Simulation summary

oxygen vacancy in 2:1:2 amorphous In-Ga-Zn oxide (In:Ga:Zn cation ratio), structure 1, 161 atoms per cell by r2SCAN meta-GGA (remark: a learned potential made the glass; not checked against measurements; corrected for the glass's own relaxation) => effective long-range hopping barrier with the deepest site as energy zero, charge +2 1.19 eV
amorphous SiO2 with 4.1 OH per nm², reaction O-H* + Ru(C6H6)(chd) → O-Ru(C6H6)(chd·H)* (Ru(C6H6)(chd) = (benzene)(1,3-cyclohexadiene)ruthenium) at a full inhibitor layer of (dimethylamino)trimethylsilane (bound by SiMe3(NMe2) + H* → SiC3H9* + C2H7N; 2.8 per nm²), less one molecule per cell,, 1.45 nm² cell by r2SCAN+rVV10 (remark: an unconfirmed saddle; one patch of a glass that a learned potential made; the slab has a lower form) => TS bond length of the reacting H–C pair 1.12 Å, TS bond length of the reacting Ru–O pair 2.95 Å, TS bond length of the reacting O–H pair 2.47 Å, TS bond length of the reacting Ru–C pair 2.60 Å
(OH + H)/Ge(100)-(2×1) with one pair on every dimer and all pairs oriented alike along the row, band of the Ge-H stretch of GeH bonded to three Ge (one mode per cell) at the reacting site after the step O-H* + MoO2Cl2 → O-MoO2Cl* + HCl, 1.3 nm² supercell by rev-vdW-DF2 (remark: the product may have lower forms) => band position (harmonic approximation) 2007 1/cm
beta-zirconium monosilicide (space group #63), single-crystalline, (101) top surface, in-plane current with I ⟂ [101̄], specularity parameter p = 0 at all surfaces by r2SCAN + a Boltzmann size-effect model (remark: not checked against measurements; its bulk resistivity comes from a calculation that missed its lab check) => resistivity of a 5 nm wide square wire at 295 K 46.0 μΩ-cm, resistivity of a 10 nm wide square wire at 295 K 30.5 μΩ-cm, resistivity of a 20 nm wide square wire at 295 K 22.3 μΩ-cm
gaseous AsCl2(NHtBu)⁺, doublet, cation of: (tert-butylamino)dichloroarsine by ωB97X-D3(BJ) (remark: the ion is at best metastable) => Hirshfeld charge q(As) 0.48 e, minimum Hirshfeld charge on a single Cl atom -0.03 e, maximum Cl partial atomic charge (Hirshfeld) -0.02 e, Hirshfeld charge on the tert-butylamido ligand 0.57 e, Hirshfeld spin population on the As atom 0.03, minimum Hirshfeld atomic spin population ρs(Cl) 0.00
a-In–Ga–Zn–O with cation ratio In:Ga:Zn = 4:2:3, O atom (bonded to 3 In; 2.13 Å from the defect) at interstitial H (charge -1; as a hydroxyl; nearest metals In at 2.6 Å, In at 2.7 Å, In at 3.0 Å, Zn at 3.0 Å and In at 3.2 Å) by LAK on r2SCAN geometries (remark: such values missed their lab check; a learned potential made the glass; metals trap two of the electrons, and in HSE06 such forms are almost never as stable as charge +1) => ¹⁷O quadrupolar coupling constant C_Q 4.03 MHz
a-InGaZnO₄, O atom (neighbours Zn at 2.09 Å (which has 5 O), Ga at 2.11 Å (5 O), In at 2.14 Å (5 O), In at 2.18 Å (5 O)), sample 2, generated by quenching, no defect introduced, smeared by 1 eV, energy axis anchored to the peak position measured for ZnO by r2SCAN with a full core hole (remark: such values missed their lab check; a learned potential made the glass) => photon energy at which the O K-edge absorption cross section first reaches 0.25 Mb 531.66 eV, center of mass of the O K-edge XAS spectrum between 528 and 548 eV 538.40 eV, O K-edge XAS peak position (1st of 5 peaks) 533.0 eV, O K-edge absorption peak energy (2nd of 5 peaks) 534.7 eV, energy position of peak 3 of 5 in the O K-edge absorption spectrum 537.2 eV, oxygen K-edge absorption peak energy (4th of 5 peaks) 540.3 eV
a-In–Ga–Zn–O with cation ratio In:Ga:Zn = 1:3:6, O atom (neighbours Zn at 1.91 Å (which has 3 O), Ga at 1.93 Å (4 O), Zn at 1.99 Å (4 O), Zn at 2.17 Å (4 O); 2.67 Å from the defect) at an O vacancy (charge 0; the missing O was bonded to 1 Ga and 3 Zn; nearest metals Zn at 1.5 Å, Ga at 1.5 Å, Zn at 2.0 Å, Zn at 2.3 Å and Zn at 3.4 Å) by LAK on r2SCAN geometries (remark: such values missed their lab check; a learned potential made the glass) => ¹⁷O quadrupolar coupling constant C_Q 3.53 MHz, EFG asymmetry parameter η 0.41
zinc blende Ga0.75Sc0.25N with Gd on 12.5% of the cation sites, stress-free, one quasi-random Ga30Sc12Gd6N48 cell by r2SCAN meta-GGA (remark: not checked against measurements) => relative energy (wurtzite phase = 0) 71.1 meV per formula unit
cadmium(II) telluride by HSE06 hybrid DFT => radial distance R of the 4 nearest Te atoms from Cd 2.84 Å, k_stretch(Cd–Te) for the 4 nearest Te atoms 3.1 eV/Å²
tetragonal (P42/nmc) ZrO₂ co-doped with 3.12 at.% Sc and 3.12 at.% V (cation basis), zero external stress, random alloy modelled by one Zr₃₀ScVO₆₄ SQS by HSE06 hybrid DFT (remark: not checked against measurements) => calculated E_gap (counting any defect levels) 4.30 eV
gas-phase reaction Zr(iPr)4 → Zr(iPr)3 + iPr by CCSD(T)//PBE0-D3(BJ) (remark: not checked against measurements) => bond-breaking enthalpy at 298 K 276.6 kJ mol⁻¹
low-k organosilicate glass (SiCOH) with a 1:3 CH3:Si ratio (Si₃₀C₁₀O₅₅H₃₀ supercell), one He atom, one cell's bottleneck, 11 Si/11 O ring, center 1.78 Å from nearest undisplaced glass atom, min. contact He–H 2.09 Å by r2SCAN+rVV10 (remark: the glass is a bond-switching model) => distance covered in the barrier-crossing hop 5.2 Å, Δr_max of the glass atoms (initial to final state of the jump) 0.1 Å, hopping barrier for that one jump from its shallower minimum, using coarser settings 0.23 eV, energy barrier for that single jump from its lower-energy side at coarser settings 0.24 eV
O₃ adsorbed on the W(110)(2×1)-O surface with O in threefold hollows at 1/2 ML, coverage 0.88 per nm², reacted: split into 3 × O (on W), 2 O-O bonds opened by vdW-DF2 (remark: not checked against measurements) => reactive chemisorption energy, gas-phase reference (negative = exothermic) -12.21 eV
the reaction Ru(acac)2(CO)2* → Ru(acac)(CO)2* + acac* on Ru(0001), acac: acetylacetonate by harmonic transition-state theory on rev-vdW-DF2 (remark: this method missed its lab check on barriers; DFT didn't follow the whole path) => log10 kf(200 °C) in s⁻¹ 5.6, log10 kf(300 °C) in s⁻¹ 7.0, log10 kf(400 °C) in s⁻¹ 8.0, log10 kb (s⁻¹ per site, unit coverages) at 300 °C -7.0, log10 of the reaction probability per incident gas molecule at 300 °C 0.0
ZrO₂ in the polar orthorhombic Pca2_1 phase, film orientation (011), biaxial strain ε = 0% by DFT-LDA (remark: not checked against measurements) => lattice parameter a 5.213 Å, b 5.016 Å, cell parameter c 5.030 Å
N on O's site in amorphous In-Ga-Zn oxide (In:Ga:Zn = 4:1:1), at an O site originally bonded to Ga at 2.00 Å, Zn at 2.07 Å, In at 2.27 Å, In at 2.30 Å, Fermi level at the conduction band minimum, against ½N2 and ½O2 by HISS (remark: a learned potential made the glass; not checked against measurements, and a related check on crystals missed; one site in one model) => defect formation energy, q = +1 5.42 eV, defect formation energy, q = -1 4.26 eV
amorphous oxide of In and Zn in the atomic ratio 1:5, In atom (with a share of the trapped electrons; neighbours O at 2.20, 2.20, 2.25 and 2.46 Å; nearest metal Zn at 2.85 Å; 3.07 Å from the defect) at interstitial H (charge -1; as a hydroxyl; nearest metals Zn at 2.3 Å, Zn at 2.4 Å, Zn at 2.4 Å, Zn at 2.5 Å and In at 2.8 Å) by LAK ΔSCF on r2SCAN geometries (remark: not checked against measurements; a learned potential made the glass; it may ionize in a larger cell; metals trap two of the electrons, and in HSE06 such forms are almost never as stable as charge +1; without the cell's charged background, about 0.2 eV higher per unit of positive charge) => core-electron binding energy shift ΔCEBE of In 3d from the In mean in the defect-free film -0.41 eV
gas-phase dissociation V(O)Me3 → VMe3 + O by CCSD(T)//ωB97X-D3(BJ) (remark: not checked against measurements; some of this molecule's thresholds have a large triples correction) => BDE at 0 K 7.14 eV
gallium monoarsenide, gallium-site silver by DD-RSH-CAM => nearest-neighbour distance dNN of Ag (neighbour: As), charge 0 2.50 Å, off-center displacement of Ag (charge state 0) 0.02 Å
4-layer stack of H-MoTe2 in AbA CaC BcB CbC stacking, stacking notation starts at the bottom, capitals mark anions by r2SCAN+rVV10 (remark: not checked against measurements) => VBM at Γ relative to the vacuum level above -4.955 eV, layer-resolved VBM weight (layer 1, numbered bottom to top) 22 %, layer-resolved VBM weight (layer 2, numbered bottom to top) 51 %, layer-resolved VBM weight (layer 3, numbered bottom to top) 24 %, layer-resolved VBM weight (layer 4, numbered bottom to top) 4 %, E_CBM at wave vector 0.60 × ΓK w.r.t. the vacuum above the top surface -3.958 eV
nitrogen incorporated in place of oxygen in an amorphous oxide of In, Ga and Zn in the atomic ratio 3:1:2, at an O site with original In–O bond lengths of 2.03, 2.05 and 2.08 Å by DD-PBE0 (remark: a learned potential made the glass; not checked against measurements, and a related check on crystals missed; one site in one model) => charge-state transition level (+/−) under the CBM 1.24 eV, charge-state transition level (+/−) referenced to the VBM 1.77 eV
the gas-phase reaction FeCpH(CO)2 → FeCpH(CO) + CO by a collision-limit estimate on CCSD(T)//PBE0-D3(BJ) (remark: not checked against measurements; a large T1 diagnostic) => log10 of the upper limit to the high-pressure-limit rate constant (s⁻¹) at 200 °C -3.3, log10 of the upper limit to the high-pressure-limit rate constant (s⁻¹) at 300 °C 0.6, log10 of the upper limit to the high-pressure-limit rate constant (s⁻¹) at 400 °C 3.4
ZB GaN containing 2.08% lithium and 4.17% zirconium (cation basis), zero external stress, random alloy modelled by one Ga₄₅Zr₂LiN₄₈ SQS by r2SCAN meta-GGA (remark: not checked against measurements) => lattice parameter a 4.522 Å